Calculated properties

| formula | space group | case | method | remark | surface energy σ [J/m²] |
|---|---|---|---|---|---|
| Cr3Pd2 | I4/mmm | (110) surface, 3.9 Å film | MS-B86bl | doubtful: it includes the strain energy of another functional's geometry | 2.0 |